Simulation summary

| Formula | Case | Method | Remark | Quadrupole coupling C_Q of ¹¹⁵In [MHz] | Field-gradient asymmetry η |
|---|---|---|---|---|---|
| amorphous InGaZnO4 with a low mass density of 4.75 g cm⁻³ | In atom (with a share of the trapped electrons; neighbours O at 2.15, 2.17, 2.19 and 2.58 Å; nearest metal Ga at 2.65 Å; 1.97 Å from the defect) at an O vacancy holding one H (charge -1; as H on metal; the missing O was bonded to 2 In and 1 Ga; nearest metals Ga at 1.9 Å, In at 2.0 Å, In at 2.2 Å, Zn at 3.3 Å and Zn at 3.4 Å) | LAK on r²SCAN geometries | such values missed their lab check, which had only other elements; a learned potential made the glass; the structure isn't a minimum in HSE06; metals trap two of the electrons, and in HSE06 such forms are almost never as stable as charge +1; the sign means little, as η is near 1 | -253 | 0.90 |